Simulation summary

Calculations on Ni2CoCu5Al8 [Amm2] with BEEF-vdW (remark: doubtful: it includes the strain energy of another functional's geometry) yield an energy of mixing from NiCu3Al4 and NiCo3Al4 in the Cmmm structure of -18.03 meV/atom.